Computed values

When tetragonal ordered Cs₀.₅Rb₀.₅SnBr₃ in P4/mmm (superlattice with 1/1 periodicity) is calculated with GGA-PBE, the θ_D from the mean sound velocity is 143.3 K.

We ran SevenNet-0 (machine-learned potential) on trigonal ordered AlAs₀.₅P₀.₅ in P3m1 (superlattice with 3/3 periodicity) and found that its θ_D from the mean sound velocity is 407.2 K.